| crystal | case | functional | remark | result |
|---|---|---|---|---|
| a shorted capacitor of polar (Pca21) Hf0.5Zr0.5O2 (001) between Ti-ended TiN(111) electrodes | 8 cation planes thick, ordered alloy, rock-salt TiN strained to fit the film, abrupt single-domain model, polarization counted from cubic fluorite, with 1/2 O removed and 1/2 F added for each outermost cation at its top interface, polarized toward the top interface | RPBE on r2SCAN+rVV10 geometries | the same calculation in HSE06 missed its lab check | φBn at the interface where P points from the electrode into the film 0.80 eV; electron Schottky barrier height with polarization pointing toward the interface 0.69 eV; hole Schottky barrier height with polarization pointing away from the interface 3.36 eV; φBp at the interface where P points from the film into the electrode 3.47 eV |
| a shorted capacitor of wurtzite Zn0.67Mg0.33O (0001) between C-ended TiC(111) electrodes | 8 cation planes thick, ordered alloy with zigzag chains of the rarer cation, rock-salt TiC strained to fit the film, single domain | PBEsol on r2SCAN+rVV10 geometries | the same calculation in HSE06 missed its lab check; the electrode is strained by up to 6.1%; an electrode reconstructed; an interface reacted; a band edge may be pinned at the Fermi level | φBn at the interface where P points from the electrode into the film 1.13 eV; electron Schottky barrier height with polarization pointing toward the interface 0.05 eV; hole Schottky barrier height with polarization pointing away from the interface 0.52 eV; φBp at the interface where P points from the film into the electrode 1.60 eV |
| a shorted capacitor of polar (Pca21) ZrO2 (001) between Ti-ended TiB2(0001) electrodes | 8 cation planes thick, AlB2-type TiB2 strained to fit the film, abrupt single-domain model, polarization counted from cubic fluorite | RPBE on r2SCAN+rVV10 geometries | the same calculation in HSE06 missed its lab check; the film became distorted at an interface | φBn at the interface where P points from the electrode into the film 0.68 eV; electron Schottky barrier height with polarization pointing toward the interface 0.33 eV; hole Schottky barrier height with polarization pointing away from the interface 3.26 eV; φBp at the interface where P points from the film into the electrode 3.61 eV |
| short-circuited stack of SrO-ended SrRuO3(001) bottom electrode, tetragonal P4mm PbTiO3 (001) film and SrO-ended SrMoO3(001) top electrode | 17 cation planes thick, ending in TiO2, cubic perovskite SrRuO3 and cubic perovskite SrMoO3 strained to fit the film, abrupt single-domain model, polarized away from the top interface, reached by spontaneous reversal from the opposite polarity | LDA on r2SCAN+rVV10 geometries | the same calculation in HSE06 missed its lab check; carriers spilled into the film in r2SCAN+rVV10, so barriers and fields reflect a pinned band edge, not the interface | φBn at the interface where P points from the electrode into the film 0.55 eV; electron Schottky barrier height with polarization pointing toward the interface -0.31 eV; hole Schottky barrier height with polarization pointing away from the interface 1.02 eV; φBp at the interface where P points from the film into the electrode 1.88 eV |
| wurtzite Al0.86B0.14N(0001) capacitor with short-circuited Pt(111) electrodes | 8 cation planes thick, ordered alloy with zigzag chains of the rarer cation, fcc Pt strained to fit the film, abrupt single-domain model | PBEsol on r2SCAN+rVV10 geometries | the same calculation in HSE06 missed its lab check; an electrode reconstructed | φBn at the interface where P points from the electrode into the film 3.33 eV; electron Schottky barrier height with polarization pointing toward the interface 3.29 eV; hole Schottky barrier height with polarization pointing away from the interface 1.13 eV; φBp at the interface where P points from the film into the electrode 1.17 eV |
| short-circuited Mo(110)/HfO2(001)/Mo(110) capacitor with a polar Pca2_1 film | 8 cation planes thick, bcc Mo strained to fit the film, abrupt single-domain model, polarization counted from cubic fluorite, with 1/2 N added for each outermost cation at its top interface, polarized away from the top interface | TASK on r2SCAN+rVV10 geometries | the same calculation in HSE06 missed its lab check | φBn at the interface where P points from the electrode into the film 2.43 eV; electron Schottky barrier height with polarization pointing toward the interface 2.85 eV; hole Schottky barrier height with polarization pointing away from the interface 3.43 eV; φBp at the interface where P points from the film into the electrode 3.01 eV |
| a shorted capacitor of monoclinic (P21/c) Hf0.5Zr0.5O2 (001) between Rh(110) electrodes | 8 cation planes thick, ordered alloy, clamped to the polar phase's lattice, twofold axis a along the polar phase's long axis, fcc Rh strained to fit the film, abrupt single-domain model | LDA on r2SCAN+rVV10 geometries | the same calculation in HSE06 missed its lab check | average electron Schottky barrier of the top and bottom interfaces 1.17 eV; valence band offset to the electrode Fermi level, averaged over both interfaces 2.55 eV |
| MFM capacitor of tetragonal (P4mm) PbTiO3 (001) with its VN(001) top and bottom electrodes shorted | 16 cation planes thick, ending in TiO2 below and PbO above, rock-salt VN strained to fit the film, abrupt single-domain model, polarized away from the top interface | HSE06 band edges on the r2SCAN+rVV10 line-up | this method missed its lab check; the electrode is strained by up to 5.3%; sensitive to the k-mesh; carriers spilled into the film in r2SCAN+rVV10, so barriers and fields reflect a pinned band edge, not the interface | φBn at the interface where P points from the electrode into the film 0.31 eV; electron Schottky barrier height with polarization pointing toward the interface 0.25 eV; hole Schottky barrier height with polarization pointing away from the interface 2.60 eV; φBp at the interface where P points from the film into the electrode 2.66 eV |